Calculated properties

1. La3YO6 (Cm): PBEsol highest zone-center phonon frequency of the computed cell 540.7 cm-1, enthalpy of mixing ΔH_mix from the P3̄m1 end members La₂O₃ and Y₂O₃ 17.16 meV atom⁻¹
2. NbOI₂ (C2, No. 5): SevenNet-l3i5+D3(BJ) (machine-learned potential) highest zone-center phonon frequency of the computed cell 392.7 cm-1
3. Rh4As4Se3S (Cm): r²SCAN highest zone-center phonon frequency of the computed cell 329.6 cm-1, enthalpy of mixing ΔH_mix from the Pmn21 end members RhAsS and RhAsSe 7.238 meV atom⁻¹
4. HfAl₂N₂ (C2/m, No. 12): rVV10 (remark: doubtful: the k-mesh, or the interpolation on it, may be too coarse) highest zone-center phonon frequency of the computed cell 593.2 cm-1
5. SrO₂ (Pna2₁, No. 33), on the lattice of CaO2: HSE06 highest zone-center phonon frequency of the computed cell 1058 cm-1
6. Cd₅MgTe₆ (Pm, No. 6): HSE06 highest zone-center phonon frequency of the computed cell 249.3 cm-1, enthalpy of mixing ΔH_mix from the R3m end members MgTe and CdTe 0.952 meV atom⁻¹
7. Ba3SrTaNbO9 (P3m1): SevenNet-0 (machine-learned potential) highest zone-center phonon frequency of the computed cell 797.5 cm-1
8. WMoTe₄ (Pmm2, No. 25): r2SCAN+rVV10 highest zone-center phonon frequency of the computed cell 284.3 cm-1, enthalpy of mixing ΔH_mix from the P6̄m2 end members MoTe₂ and WTe₂ -1.359 meV atom⁻¹
9. SnGeTe₂ (P4/mmm, No. 123): r²SCAN highest zone-center phonon frequency of the computed cell 100.2 cm-1
10. Al₂PtTa (Cmmm, No. 65): PET-OMat-S (machine-learned potential) highest zone-center phonon frequency of the computed cell 324.8 cm-1
11. rhombohedral Sb (R3̄m, No. 166): HSE06 highest zone-center phonon frequency of the computed cell 168.1 cm-1
12. Ga₃NiZr₂ (R3̄m, No. 166): SevenNet-0 (machine-learned potential) highest zone-center phonon frequency of the computed cell 279.9 cm-1
13. Si₃GeS₄Se₄ (Imm2, No. 44): r2SCAN+D3(BJ) highest zone-center phonon frequency of the computed cell 589.9 cm-1, enthalpy of mixing ΔH_mix from the Cmmm end members SiSSe and GeSSe 1.875 meV atom⁻¹
14. NiAlBaGe₂ (F222, No. 22): PET-OMat-S (machine-learned potential) (remark: doubtful: it relaxed to a cell whose proportions differ from the given one's by over 8%) highest zone-center phonon frequency of the computed cell 308.8 cm-1, enthalpy of mixing ΔH_mix from the I4/mmm end members BaAl₂Ge₂ and BaNi₂Ge₂ 17.82 meV atom⁻¹
15. Hg₂Tl₂RbCsS₄ (P2, No. 3): PBEsol highest zone-center phonon frequency of the computed cell 352.3 cm-1
16. Zn₂Sc₆CO (Fm3̄m, No. 225): AM05 highest zone-center phonon frequency of the computed cell 565.7 cm-1
17. SnO2 (P6322): HSE06 highest zone-center phonon frequency of the computed cell 970.6 cm-1
18. Ca₃SrTe₄ (Cmmm, No. 65): PBEsol highest zone-center phonon frequency of the computed cell 209.4 cm-1
19. Mg4Se3S (P63mc): r²SCAN highest zone-center phonon frequency of the computed cell 330.7 cm-1, enthalpy of mixing ΔH_mix from the P63mc end members MgSe and MgS 3.417 meV atom⁻¹
20. Ga₃BN₄ (P4̄3m, No. 215): r²SCAN highest zone-center phonon frequency of the computed cell 750.2 cm-1, enthalpy of mixing ΔH_mix from the F4̄3m end members GaN and BN 205.4 meV atom⁻¹
21. SnTiO₄ (I4₁md, No. 109): PBEsol highest zone-center phonon frequency of the computed cell 755.8 cm-1, enthalpy of mixing ΔH_mix from the P42/mnm end members SnO₂ and TiO₂ 44.77 meV atom⁻¹
22. Al₂Na₂PoTe₃ (Fmm2, No. 42): r²SCAN highest zone-center phonon frequency of the computed cell 335.8 cm-1, enthalpy of mixing ΔH_mix from the I4/mcm end members NaAlPo₂ and NaAlTe₂ 2.383 meV atom⁻¹
23. FeCa₂O₃ (Immm, No. 71): HSE06 (remark: not the ground state) highest zone-center phonon frequency of the computed cell 518.7 cm-1, max. atomic spin moment ms 3.625 μ_B
24. Ga₂ZnSiP₄ (I4̄2m, No. 121): MACE-MPA-0 (machine-learned potential) highest zone-center phonon frequency of the computed cell 425.5 cm-1